{"formula": "Zn_Si point defect close to the interface of amorphous SiO₂ on amorphous InGaZnO₄", "case": "within a-SiO₂, 5.7 Å beyond interface 2, first shell of 4 O", "xc": "HISS", "remark": "one site in one model; a metastable level in HSE06; includes a wider rearrangement of the stack; the same calculation in HSE06 missed its lab check", "transition level above valence band of amorphous InGaZnO4 (-1/-2) [eV]": 2.42}